Calculated properties

With r2SCAN+rVV10, we obtain for a lone Co ad-atom directly on InAs(110), with no layer in between (remark: the adatom is only metastable, as it can enter the surface; the adatom is metastable, as it's lower once it enters or rearranges the surface; it lies within the top layers, so is no ordinary adatom) a distance to the nearest As atom (at its lowest site) of 2.38 Å, a height above the clean surface's outermost atom (at its lowest site) of -0.57 Å, a Bader charge (at its lowest site) of 0.22 e and a magnitude of its Hirshfeld spin moment (at its lowest site) of 1.58 μB.